Computed values

uncovered monoclinic ZrO$_2$($\bar{1}$11), reaction Hf(NMe2)3* → Hf(NMe2)2* + NMe2* (further dissociation; following Hf(NMe2)4 → Hf(NMe2)3* + NMe2*; the grafted Hf is bonded to three O of the surface), surface supercell of 1.33 nm² / r²SCAN+rVV10 / d(N–Zr) at the TS (bond formed): 2.22 Å / R(Hf-N) in the transition-state geometry, bond broken: 3.00 Å / lower limit of the transition-state imaginary frequency: 59 cm^-1